First-principles data

* RuNiAl2 [P4/mmm], +0.8% biaxial strain in the (001) plane: MACE-MPA-0 (machine-learned potential) total energy per atom referenced to zero strain 1.912 meV/atom, mean in-plane normal stress in the tension-positive convention 2.938 GPa
* PtTiZr2Si4 [Pm], -1% (001) biaxial strain: DFT (r2SCAN) total energy per atom referenced to zero strain 2.609 meV/atom, mean in-plane normal stress in the tension-positive convention -2.321 GPa
* Pb4SSeTe2 [Pmm2], +1.6% biaxial strain in the (010) plane, other dimensions held: PET-OMAD-S (machine-learned potential) total energy per atom referenced to zero strain 5.863 meV/atom, mean in-plane normal stress in the tension-positive convention 1.789 GPa
* Cu2AgCo5 [Pm], +1.6% (100) biaxial strain: EAM (force field) total energy per atom referenced to zero strain 3.853 meV/atom, mean in-plane normal stress in the tension-positive convention 3.124 GPa
* half-Heusler CoTiSb, uniaxially strained by +2.4% along [110], zero transverse strain: DFT-PBEsol total energy per atom referenced to zero strain 7.410 meV/atom, longitudinal stress in uniaxial tension (+) or compression (−) 5.898 GPa
* ordered Ga1.5Al0.5NAs [Cmm2], +0.5% (001) biaxial strain: MACE-MPA-0 (machine-learned potential) (remark: doubtful: it relaxed to a cell whose proportions differ from the given one's by over 8%) total energy per atom referenced to zero strain 0.215 meV/atom, mean in-plane normal stress in the tension-positive convention 0.407 GPa
* MoTe2, sheet, biaxial in-plane strain ε = +1.2%: DFT-PBE total energy per atom referenced to zero strain 2.936 meV/atom, mean in-plane stress (σxx + σyy)/2 (negative in compression) 1.174 N/m
* Ta3CN2 [Pmm2], -0.8% uniaxial strain along [100]: PET-OMAD-S (machine-learned potential) total energy per atom referenced to zero strain 1.291 meV/atom, longitudinal stress in uniaxial tension (+) or compression (−) -4.614 GPa
* Hf2PbBaO6 [Pmm2], uniaxially strained by +2.4% along [001], zero transverse strain: SCAN total energy per atom referenced to zero strain 5.546 meV/atom, longitudinal stress in uniaxial tension (+) or compression (−) 5.008 GPa
* Co2GeS2Se [P21], +1.2% (010) biaxial strain: PET-OMat-S (machine-learned potential) total energy per atom referenced to zero strain 3.895 meV/atom, mean in-plane normal stress in the tension-positive convention 3.482 GPa
* Ba2F2ClI [P4mm], +0.5% axial strain in the [110] direction: DFT-PBEsol total energy per atom referenced to zero strain 0.098 meV/atom, longitudinal stress in uniaxial tension (+) or compression (−) 0.222 GPa
* AuLuGe [P63mc], uniaxially strained by +1.5% along [11-20], zero transverse strain: PET-OMat-S (machine-learned potential) total energy per atom referenced to zero strain 2.180 meV/atom, longitudinal stress in uniaxial tension (+) or compression (−) 2.260 GPa
* BaPbTi2O6 [Imm2], -1.5% biaxial strain in the (001) plane, other dimensions held: DFT (r2SCAN) total energy per atom referenced to zero strain 6.829 meV/atom, mean in-plane normal stress in the tension-positive convention -5.927 GPa
* AlScO3 [Cm], -1.6% axial strain in the [100] direction: DFT-PBEsol total energy per atom referenced to zero strain 1.081 meV/atom, longitudinal stress in uniaxial tension (+) or compression (−) -1.963 GPa
* ordered Sn0.8Ge0.2Se0.2Te0.8 [R3m], -1.2% (0001) biaxial strain: DFT-PBEsol total energy per atom referenced to zero strain 2.042 meV/atom, mean in-plane normal stress in the tension-positive convention -0.880 GPa
* BiRbCs2F6 [Fm-3m], +1.6% biaxial (001) strain at constant perpendicular cell length: DFT-PBE total energy per atom referenced to zero strain 2.145 meV/atom, mean in-plane normal stress in the tension-positive convention 0.930 GPa